When the N_O–Al_Zr complex in m-ZrO2 (charge +1, spin 1/2, on the O site with 3 Zr at a mean 2.09 Å, about C1 symmetry, nucleus: O with 1 N at 1.39 Å and 3 Zr at 2.16 to 2.37 Å, 1.39 Å from the atom with the most spin) is calculated with hybrid DFT (HSE06) (remark: this charge is never the stable one), the oxygen-17 hyperfine interaction tensor eigenvalue closest to zero is 9.41 MHz, the ¹⁷O A-tensor eigenvalue of intermediate magnitude is 13.7 MHz, the ¹⁷O HFC principal value Aii (greatest in magnitude) is -62.9 MHz and the core spin-polarisation contribution to A_iso(¹⁷O) is 18.5 MHz.

We ran LAK on r²SCAN geometries on an In atom (bonded to 5 O; 3.12 Å from the defect) at an O vacancy holding one H (charge -1; as H on metal; the missing O was bonded to 2 In and 2 Zn; nearest metals In at 1.9 Å, Zn at 2.1 Å, Zn at 2.1 Å, In at 2.2 Å and Zn at 3.5 Å) in amorphous indium-zinc oxide (1:2 In:Zn) (remark: such values missed their lab check, which had only other elements; a learned potential made the glass; it may ionize in a larger cell; metals trap two of the electrons, and in HSE06 such forms are almost never as stable as charge +1) and found that its ¹¹⁵In NMR quadrupolar coupling parameter C_Q is 135 MHz.

We ran HSE06-D3(BJ)//r²SCAN+rVV10 on the reaction Al(Me2amd)* + F* + H(Me2amd)(g) → Al(Me2amd)2* + HF(g) (Me2amd = N,N'-dimethylacetamidinate) at a top Al atom (originally bonded to 3 F and 3 O) on fluorinated α-Al2O3(0001), with 10.2 F per nm² (in a rebuilt form of the surface, 1.37 nm² cell) (remark: not checked against measurements; the surface has many rebuilt forms, and lower ones may exist) and found that its ΔE of ligand uptake is -0.10 eV.

We ran HSE06-D3(BJ)//r²SCAN+rVV10 with a CCSD(T) cluster correction on the etch step (*C)2(*CH)CH + HF(g) → (*C)(*CH)CHF + *CH (HF breaking the C-C back bond) on C(100)-(2×1):H diamond with one H per dimer C (1.01 nm² cell) (remark: not checked against measurements) and found that its energy of adsorption before reaction (negative = favourable) is -0.08 eV and its energy of the product state with respect to the non-interacting reactants is 3.51 eV.

When the aqueous scission of the silicon–germanium bond in Si(OH)3-GeH3 (a molecular model for SiGe) by HF in the presence of H3O⁺ (3 further explicit waters, etchant at 1 mol/L, its parts already together, associative path) is calculated with ωB97M-V/SMD//B3LYP-D4 (remark: this method missed its lab check), the ΔG(separated reactants → reactant complex) at 25 °C is 21.1 kJ/mol, the free energy of activation from the separated reactants to the first transition state at 25 °C (Si–F bond formation with 2 hydrogen transfers) is 65.3 kJ/mol, the Gibbs energy change from the separated reactants to the first intermediate (adduct) at 25 °C is 48.1 kJ/mol, the ΔG_TS2 relative to the free reactants (Si-Ge breaking, T = 25 °C) is 73.0 kJ/mol, the relative Gibbs energy ΔG of INT2 (bond cleaved, incoming group bound to the central atom, 25 °C, separated reactants as zero) is 61.0 kJ/mol and the Gibbs free energy of the product complex relative to the separated reactants at 25 °C is -99.2 kJ/mol.

We ran LDA on r²SCAN+rVV10 geometries on a shorted Hf0.5Zr0.5O2 FeCAP (Pca21 phase, (001) orientation) with CoSi2(110) on both sides (8 cation planes thick, ordered alloy, fluorite-type CoSi2 strained to fit the film, abrupt single-domain model, polarization counted from cubic fluorite) (remark: the same calculation in r2SCAN+rVV10 missed its lab check; includes any change in the interface's bonding) and found that its change in electron barrier height on polarisation reversal (pointing away from the electrode minus towards it) is -0.41 eV.

We ran rev-vdW-DF2 on r²SCAN+rVV10 geometries on one N2 molecule in a-Ga2O3 (at one cell's lowest site, centred 0.77 Å from the nearest atom of the undisturbed glass, closest contact N to O 2.48 Å) (remark: not checked against measurements; a learned potential made the glass; bonds of the glass change) and found that its energy of solution from the gas phase (negative if energetically favourable) is 1.18 eV.

When AlH(acac) adsorbed on Pt(111) (acac: acetylacetonate) is calculated with rev-vdW-DF2 (remark: this method missed its lab check; a pose with a barely broken bond is lower; some starts fell apart, so it may be short-lived), the formation energy relative to Al(s), CH4(g), H2O(g) and H2(g) is 1.60 eV.

We ran LAK on r²SCAN geometries on an In atom (with a share of the trapped electrons; neighbours O at 2.05, 2.19 and 2.27 Å; nearest metal In at 2.91 Å; 1.8 Å from the defect) at an O vacancy with one H 2.5 Å away (charge -1; as H on metal; the missing O was bonded to 2 In, 1 Ga and 1 Zn; the metals nearest to the vacant site are In at 1.8 Å, In at 1.9 Å, Ga at 2.3 Å, Zn at 2.5 Å and Zn at 3.7 Å) in amorphous multicomponent oxide with In, Ga and Zn cations in a mole ratio of 1:3:2 (remark: such values missed their lab check, which had only other elements; a learned potential made the glass; metals trap two of the electrons, and in HSE06 such forms are almost never as stable as charge +1) and found that its ¹¹⁵In NMR quadrupolar coupling parameter C_Q is -376 MHz and its ηQ is 0.65.

When S trapped at a vacancy of Ir in IrSi in Pnma, no. 62 (S next to 4 Si and 1 Ir, including the vacancy's formation, S taken from S2 gas, removed Ir referred to the pure element) is calculated with RPBE on rescaled r²SCAN geometries (remark: not checked against measurements), the energy of solution ΔE_sol (ZPE not included) is 1.89 eV and the zero-point-corrected dissolution energy (zero-point term from r²SCAN) is 1.93 eV.

When the V_In–F_O complex in bixbyite In2O3 (on the In site with 6 O neighbours at a mean 2.19 Å, net spin 1 μB at charge -1 and 0 μB at charge -2) is calculated with HISS (remark: one charge is never the lowest (negative U); this method missed its lab check), the E(−1/−2) - E_VBM is 2.17 eV and the E_CBM - E(−1/−2) is 1.37 eV.

When N on O's site next to N on O's site in α-quartz GeO2 in P3121 (charge +1, spin 1/2, about C1 symmetry, nucleus: O with 2 Ge at 1.73 to 1.75 Å, 2.72 Å from the atom with the most spin) is calculated with hybrid DFT (HSE06), the ¹⁷O A_iso is -19.9 MHz, the anisotropic part b of the ¹⁷O hyperfine interaction (A∥ = a_iso + 2b) is -1.99 MHz, the CQ(¹⁷O) is -7.61 MHz, the quadrupolar asymmetry parameter ηQ is 0.53, the N↑ − N↓ in the atom's Voronoi cell is 0.013 electrons and the s-projected spin magnetization within the atom's PAW sphere is 0.002 electrons.